Simulation summary

| compound | space group | system | method | result |
|---|---|---|---|---|
| K2CoSiO4 | Pc | - | PBE+U | lattice parameter a 5.561 angstrom; b-axis lattice constant 5.589 angstrom; c 9.674 angstrom; angle β between the conventional lattice vectors a and c 125.0 degrees |
| orthorhombic K2TaNbO6 | Amm2, orthorhombic | -1.5% (001) biaxial strain | PBEsol | lattice parameter a 3.922 angstrom; b-axis lattice constant 7.845 angstrom; c 8.157 angstrom; mass per unit volume 5.929 g cm⁻³; average nearest-neighbor distance 2.091 angstrom; minimum first-shell coordination distance d_min of Nb 1.878 angstrom |
| rhombohedral ordered Sc0.8Al0.2N | R-3m, rhombohedral | +3% (0001) biaxial strain | PBE | lattice parameter a 3.236 angstrom; c 37.87 angstrom; mass per unit volume 4.015 g cm⁻³; average nearest-neighbor distance 2.246 angstrom; minimum first-shell coordination distance d_min of Sc 2.271 angstrom; largest Sc–ligand distance in the first coordination shell 2.276 angstrom |
| monoclinic Sr3Zr3Co2Ni2 | Cm, monoclinic | -0.5% (100) biaxial strain | PBEsol | lattice parameter a 14.28 angstrom; b-axis lattice constant 3.584 angstrom; c 9.874 angstrom; mass per unit volume 5.654 g cm⁻³; average nearest-neighbor distance 2.575 angstrom; minimum first-shell coordination distance d_min of Sr 2.904 angstrom |
| trigonal ZrTa3Nb4N8 | P3m1, trigonal | +1% (0001) biaxial strain | r2SCAN | lattice parameter a 3.014 angstrom; c 22.29 angstrom; mass per unit volume 10.59 g cm⁻³; average nearest-neighbor distance 2.216 angstrom; minimum first-shell coordination distance d_min of Nb 2.187 angstrom; largest Nb–ligand distance in the first coordination shell 2.242 angstrom |
| MgPbO2 | P4/nmm | - | PBEsol | lattice parameter a 3.979 angstrom; c 9.104 angstrom; mass per unit volume 6.072 g cm⁻³; average nearest-neighbor distance 2.155 angstrom; minimum first-shell coordination distance d_min of Mg 1.990 angstrom; largest Mg–ligand distance in the first coordination shell 1.990 angstrom |
| hexagonal ordered Cd0.5Mg0.5S | P-6m2, hexagonal | - | rev-vdW-DF2 | lattice parameter a 4.198 angstrom; c 13.95 angstrom; mass per unit volume 3.132 g cm⁻³; average nearest-neighbor distance 2.447 angstrom |
| orthorhombic Fe4Ni3 | Immm, orthorhombic | - | PBEsol | lattice parameter a 2.477 angstrom; b-axis lattice constant 3.497 angstrom; c 17.54 angstrom; mass per unit volume 8.730 g cm⁻³; average nearest-neighbor distance 2.471 angstrom; minimum first-shell coordination distance d_min of Ni 2.471 angstrom |
| TaNbNi6 | Pmm2 | -0.75% biaxial strain in the (100) plane | PBE | lattice parameter a 4.277 angstrom; b-axis lattice constant 5.075 angstrom; c 4.518 angstrom; mass per unit volume 10.60 g cm⁻³; average nearest-neighbor distance 2.516 angstrom; minimum first-shell coordination distance d_min of Ta 2.541 angstrom |
| monoclinic ordered Hf0.25Ti0.75O2 | P2/m, monoclinic | -1% (001) biaxial strain | PBEsol | lattice parameter a 4.593 angstrom; b-axis lattice constant 2.989 angstrom; c 9.403 angstrom; mass per unit volume 5.790 g cm⁻³; average nearest-neighbor distance 1.964 angstrom; minimum first-shell coordination distance d_min of Hf 2.032 angstrom |
| Cs2SnPbCl3Br3 | Pm | at 4.5 GPa | PBE | lattice parameter a 7.713 angstrom; b-axis lattice constant 5.787 angstrom; c 7.183 angstrom; mass per unit volume 4.861 g cm⁻³; average nearest-neighbor distance 2.905 angstrom; ΔV/V -16.78 % |
| HgZn2O3 | R3 | - | PBEsol | lattice parameter a 5.779 angstrom; c 16.74 angstrom; mass per unit volume 7.803 g cm⁻³; average nearest-neighbor distance 2.008 angstrom; minimum first-shell coordination distance d_min of Hg 2.177 angstrom; largest Hg–ligand distance in the first coordination shell 2.286 angstrom |
| GdCr6Sn6 | Cmmm | - | PBE+U | lattice parameter a 5.495 angstrom; b-axis lattice constant 9.800 angstrom; c 9.168 angstrom |
| monoclinic PtPdSe4 | P21/c, monoclinic | +3% uniaxial deformation along [010] | rev-vdW-DF2 | lattice parameter a 5.908 angstrom; c 5.756 angstrom; mass per unit volume 7.513 g cm⁻³; average nearest-neighbor distance 2.447 angstrom; minimum first-shell coordination distance d_min of Se 2.439 angstrom; largest Se–ligand distance in the first coordination shell 2.475 angstrom |
| trigonal Ga2AlSbAs2 | P3m1, trigonal | -3% uniaxial deformation along [11-20] | PBE | lattice parameter a 4.181 angstrom; c 10.29 angstrom; mass per unit volume 4.764 g cm⁻³; average nearest-neighbor distance 2.508 angstrom; minimum first-shell coordination distance d_min of Sb 2.606 angstrom; largest Sb–ligand distance in the first coordination shell 2.679 angstrom |
| Pt3Pd5 | Cmm2 | -1% biaxial strain in the (001) plane | PBEsol | lattice parameter a 5.440 angstrom; b-axis lattice constant 7.693 angstrom; c 5.571 angstrom; mass per unit volume 15.92 g cm⁻³; average nearest-neighbor distance 2.720 angstrom; minimum first-shell coordination distance d_min of Pd 2.720 angstrom |
| orthorhombic NiCu3Al4 | Pmmm, orthorhombic | +2.4% uniaxial deformation along [100] | PBEsol | lattice parameter a 2.962 angstrom; b-axis lattice constant 4.124 angstrom; c 8.246 angstrom; mass per unit volume 5.890 g cm⁻³; average nearest-neighbor distance 2.514 angstrom; minimum first-shell coordination distance d_min of Al 2.482 angstrom |
| tetragonal ordered InP0.5As0.5 | P-4m2, tetragonal | pressure: 2 GPa | PBE | lattice parameter a 4.247 angstrom; c 5.994 angstrom; mass per unit volume 5.152 g cm⁻³; average nearest-neighbor distance 2.585 angstrom; minimum first-shell coordination distance d_min of P 2.570 angstrom; largest P–ligand distance in the first coordination shell 2.570 angstrom |
| tetragonal Cs2AuAlI6 | P4/mmm, tetragonal | - | r2SCAN | lattice parameter a 5.767 angstrom; c 11.96 angstrom; mass per unit volume 5.224 g cm⁻³; average nearest-neighbor distance 3.057 angstrom |
| monoclinic Re2N3F3 | C2, monoclinic | +0.75% uniaxial deformation along [001] | PBEsol | lattice parameter a 8.498 angstrom; b-axis lattice constant 5.159 angstrom; c 4.638 angstrom; mass per unit volume 7.728 g cm⁻³; average nearest-neighbor distance 1.857 angstrom; minimum first-shell coordination distance d_min of F 1.984 angstrom |
| tetragonal Ba2ZrPbO6 | I4/m, tetragonal | +0.8% (001) biaxial strain | PBEsol | lattice parameter a 5.991 angstrom; c 8.454 angstrom; mass per unit volume 7.324 g cm⁻³; average nearest-neighbor distance 2.233 angstrom; minimum first-shell coordination distance d_min of O 2.071 angstrom; largest O–ligand distance in the first coordination shell 2.184 angstrom |
| rhombohedral ordered HgSe0.5Te0.5 | R3m, rhombohedral | - | PBEsol | lattice parameter a 4.480 angstrom; c 21.94 angstrom; mass per unit volume 7.938 g cm⁻³; average nearest-neighbor distance 2.700 angstrom; minimum first-shell coordination distance d_min of Hg 2.652 angstrom; largest Hg–ligand distance in the first coordination shell 2.819 angstrom |
| Ca3YFeO6 | R-3c | - | PBE+U | lattice parameter a 9.429 angstrom; c 11.20 angstrom |
| WMoN2 | P-3m1 | +2% biaxial strain in the (0001) plane | PBEsol | lattice parameter a 2.888 angstrom; c 5.627 angstrom; mass per unit volume 12.57 g cm⁻³; average nearest-neighbor distance 2.178 angstrom; minimum first-shell coordination distance d_min of Mo 2.188 angstrom; largest Mo–ligand distance in the first coordination shell 2.188 angstrom |